Within r2SCAN+U, Cu2FeF6 (space group #14) is found to have an energy relative to competing phases of 22 meV per atom.